Computed values

Within GGA-PBEsol, trigonal KTlI2 (P-3m1) is found to have a low-frequency dielectric constant of 9.8.
LaGe2TaO8 (I-4m2) was studied in GGA-PBE, where its low-frequency dielectric constant equals 19.7.